Computed values

Crystal & Space group & System & Method & Result \\
\hline
orthorhombic Ca2Al3 & Fdd2, no. 43 & - & optB86b-vdW & V/N 24.0 Å^3/atom \\
Y3Au3Ag3Al2Ga & Imm2 & - & PET-OMat-S (machine-learned potential) & maximum zone-centre phonon frequency ω_max of the modelled cell 203.8 cm^-1; energy of mixing ΔE_mix (reference states: YAuAgAl and YAuAgGa, both in space group F-43m) -5.922 meV per atom \\
tetragonal Ti3Ru2Zn & P4/mmm, no. 123 & - & DFT-HSE06 & E_f -0.71 eV/atom \\
orthorhombic Y2PdCdAl4 & Amm2, no. 38 & - & DFT-PBEsol & average DOS within approximately ±0.2 eV of the Fermi level 0.385 states/eV per atom; G_H 53.90 GPa; Hill Young's modulus E_H 135.1 GPa; Poisson's ratio (Voigt–Reuss–Hill average) 0.253; longitudinal sound velocity v_l (polycrystalline) 5.480 km/s; aggregate shear-wave velocity V_S 3.152 km/s \\
tetragonal Co4Ni4AsP3 & I4mm, no. 107 & under an applied pressure of 2.5 GPa & r²SCAN-L & average DOS within approximately ±0.4 eV of the Fermi level 0.386 states/eV per atom \\
RbKNa2SeS & Imm2 & - & DFT-HSE06 & calculated E_g (direct) 3.157 eV \\
hexagonal YZnGa & P6_3mc, no. 186 & under an applied pressure of 4 GPa & DFT-r2SCAN & V/N 19.1 Å^3/atom \\
CoNiCu2 & I-4m2 & - & DFT-r2SCAN & ρ_calc 9.087 g/cm³; average nearest-neighbour interatomic distance 2.503 Å; length of lattice vector a 3.569 Å; c 7.021 Å; mean distance d_avg of the 12 nearest atoms from the Co site 2.510 Å \\